When YPd2Bi in Pm-3m is calculated with TPSS (remark: doubtful: it includes the strain energy of another functional's geometry), the formation energy is -0.65 eV per atom.

We ran optB86b-vdW on strontium arsenide (Sr3As2) in Fdd2 (remark: doubtful: it includes the strain energy of another functional's geometry) and found that its formation energy is -1.06 eV per atom. When Sr3As2 (phase not stated) is measured, the formation enthalpy is -147.3 kcal/mol, or -1.278 eV/atom (298 K).